According to r²SCAN, BiV2O6 (P21/m, no. 11) has a ρ_calc of 6.23 g/cm^3, an energy above the lowest-energy combination of other phases of 52 meV atom⁻¹ and a cohesive energy (E_coh) of 5.42 eV/atom.
At the r²SCAN level, BaTaAg (Pmmn, no. 59) shows a ρ_calc of 7.85 g/cm^3, an energy above the lowest-energy combination of other phases of 63 meV atom⁻¹, a cohesive energy (E_coh) of 4.41 eV/atom and a Fermi-level density of states of 0.92 per eV per atom.
According to r2SCAN+U, CuCdO2 (Cmme, no. 67) has a ρ_calc of 7.31 g/cm^3 and an energy above the lowest-energy combination of other phases of 60 meV atom⁻¹.
According to r²SCAN, ZrGe7 (Pmma, no. 51) has a ρ_calc of 5.99 g/cm^3, an energy above the lowest-energy combination of other phases of 196 meV atom⁻¹, a cohesive energy (E_coh) of 4.14 eV/atom and a Fermi-level density of states of 0.26 per eV per atom.
At the r2SCAN+U+rVV10 level, FeReF7 (C2/m, no. 12) shows a ρ_calc of 4.98 g/cm^3 and an energy above the lowest-energy combination of other phases of 38 meV atom⁻¹.
At the r2SCAN+rVV10 level, Cu2ZnAs2 (C2, no. 5) shows a ρ_calc of 6.36 g/cm^3, an energy above the lowest-energy combination of other phases of 56 meV atom⁻¹, a cohesive energy (E_coh) of 3.28 eV/atom and a Fermi-level density of states of 0.16 per eV per atom.
At the r²SCAN level, Zr3Be3Si2B (Fdd2, no. 43) shows a ρ_calc of 4.97 g/cm^3, an energy above the lowest-energy combination of other phases of 28 meV atom⁻¹, a cohesive energy (E_coh) of 5.61 eV/atom and a Fermi-level density of states of 0.25 per eV per atom.
At the r²SCAN level, Hf2TiN4 (P21/c, no. 14) shows a ρ_calc of 9.85 g/cm^3, an energy above the lowest-energy combination of other phases of 41 meV atom⁻¹, a cohesive energy (E_coh) of 7.00 eV/atom and a Fermi-level density of states of 0.03 per eV per atom.
According to r²SCAN, In2Ge (I-4m2, no. 119) has a ρ_calc of 6.62 g/cm^3, a cohesive energy (E_coh) of 2.86 eV/atom and a Fermi-level density of states of 0.34 per eV per atom.
According to r²SCAN, Li2Cu4AuAsCl (P4/nmm, no. 129) has a ρ_calc of 7.15 g/cm^3, an energy above the lowest-energy combination of other phases of 26 meV atom⁻¹, a cohesive energy (E_coh) of 3.52 eV/atom and a Fermi-level density of states of 0.31 per eV per atom.
According to r²SCAN, SrZnAl2S5 (Pna21, no. 33) has a ρ_calc of 2.96 g/cm^3, an energy above the lowest-energy combination of other phases of 92 meV atom⁻¹ and a cohesive energy (E_coh) of 4.25 eV/atom.
According to r²SCAN, Ca3O2 (Cmcm, no. 63) has a ρ_calc of 2.50 g/cm^3, an energy above the lowest-energy combination of other phases of 34 meV atom⁻¹, a cohesive energy (E_coh) of 4.93 eV/atom and a Fermi-level density of states of 0.23 per eV per atom.
At the r²SCAN level, Ni6ZnSn (P-6m2, no. 187) shows a ρ_calc of 9.38 g/cm^3, an energy above the lowest-energy combination of other phases of 33 meV atom⁻¹ and a Fermi-level density of states of 0.68 per eV per atom.
According to r2SCAN+rVV10, Cu2RuTe3 (Pmn21, no. 31) has a ρ_calc of 8.10 g/cm^3, an energy above the lowest-energy combination of other phases of 47 meV atom⁻¹, a cohesive energy (E_coh) of 3.94 eV/atom and a Fermi-level density of states of 0.17 per eV per atom.
At the r2SCAN+rVV10 level, Ta2Bi2O (P1, no. 1) shows a ρ_calc of 11.42 g/cm^3, an energy above the lowest-energy combination of other phases of 111 meV atom⁻¹, a cohesive energy (E_coh) of 5.71 eV/atom and a Fermi-level density of states of 0.41 per eV per atom.
At the r2SCAN+U level, Fe21Al8O40 (P1, no. 1) shows a ρ_calc of 4.64 g/cm^3 and an energy above the lowest-energy combination of other phases of 61 meV atom⁻¹.
At the r²SCAN level, Ca2Al5F19 (P21/m, no. 11) shows a ρ_calc of 3.17 g/cm^3, an energy above the lowest-energy combination of other phases of 21 meV atom⁻¹ and a cohesive energy (E_coh) of 5.43 eV/atom.
According to r²SCAN, GaB (Im-3) has a ρ_calc of 4.70 g/cm^3, an energy above the lowest-energy combination of other phases of 153 meV atom⁻¹, a cohesive energy (E_coh) of 4.36 eV/atom and a Fermi-level density of states of 0.60 per eV per atom.
At the r2SCAN+U level, LiZnTiRuO6 (R3, no. 146) shows a ρ_calc of 5.22 g/cm^3 and an energy above the lowest-energy combination of other phases of 46 meV atom⁻¹.
According to r²SCAN, SrIr5Ge3 (Cmcm, no. 63) has a ρ_calc of 13.30 g/cm^3, an energy above the lowest-energy combination of other phases of 117 meV atom⁻¹, a cohesive energy (E_coh) of 5.81 eV/atom and a Fermi-level density of states of 0.61 per eV per atom.
According to r²SCAN, NbIrCu (Pnma, no. 62) has a ρ_calc of 12.97 g/cm^3, an energy above the lowest-energy combination of other phases of 79 meV atom⁻¹, a cohesive energy (E_coh) of 6.13 eV/atom and a Fermi-level density of states of 0.24 per eV per atom.
According to r²SCAN, YPtGe (Pmmn, no. 59) has a ρ_calc of 10.18 g/cm^3, an energy above the lowest-energy combination of other phases of -87 meV atom⁻¹, a cohesive energy (E_coh) of 5.80 eV/atom and a Fermi-level density of states of 0.28 per eV per atom.
According to r²SCAN, CrTa11N12 (P-62m, no. 189) has a ρ_calc of 13.61 g/cm^3, an energy above the lowest-energy combination of other phases of 39 meV atom⁻¹, a cohesive energy (E_coh) of 7.46 eV/atom and a Fermi-level density of states of 0.16 per eV per atom.
At the r2SCAN+rVV10 level, Er(OH)Se (R-3m, no. 166) shows a ρ_calc of 7.00 g/cm^3 and an energy above the lowest-energy combination of other phases of 18 meV atom⁻¹.
At the r²SCAN level, CaMg4Zn4P6 (P-3m1, no. 164) shows a ρ_calc of 3.51 g/cm^3, an energy above the lowest-energy combination of other phases of 8 meV atom⁻¹ and a cohesive energy (E_coh) of 3.06 eV/atom.
According to r2SCAN+rVV10, AuSnF3 (P-1, no. 2) has a ρ_calc of 8.25 g/cm^3, an energy above the lowest-energy combination of other phases of 45 meV atom⁻¹, a cohesive energy (E_coh) of 4.06 eV/atom and a Fermi-level density of states of 0.06 per eV per atom.
At the r²SCAN level, Fe3Pt (P4/mbm) shows a ρ_calc of 11.47 g/cm^3, an energy above the lowest-energy combination of other phases of 39 meV atom⁻¹, a cohesive energy (E_coh) of 5.09 eV/atom and a Fermi-level density of states of 0.57 per eV per atom.
According to r²SCAN, YFe2IrB2 (R-3m, no. 166) has a ρ_calc of 9.41 g/cm^3, a cohesive energy (E_coh) of 5.94 eV/atom and a Fermi-level density of states of 0.347 per eV per atom.
At the r2SCAN+rVV10 level, Ga3S4 (Pnnm, no. 58) shows a ρ_calc of 3.39 g/cm^3, an energy above the lowest-energy combination of other phases of 19 meV atom⁻¹ and a cohesive energy (E_coh) of 3.84 eV/atom.
According to r2SCAN+U, La2MgNiO5 (P21/m, no. 11) has a ρ_calc of 5.95 g/cm^3.
According to r2SCAN+rVV10, Hf2CO2 (P21/m, no. 11) has a ρ_calc of 11.30 g/cm^3, an energy above the lowest-energy combination of other phases of 91 meV atom⁻¹, a cohesive energy (E_coh) of 8.03 eV/atom and a Fermi-level density of states of 0.04 per eV per atom.
At the r2SCAN+rVV10 level, SnNbF6 (I4/mmm) shows a ρ_calc of 4.42 g/cm^3, an energy above the lowest-energy combination of other phases of 99 meV atom⁻¹ and a cohesive energy (E_coh) of 4.84 eV/atom.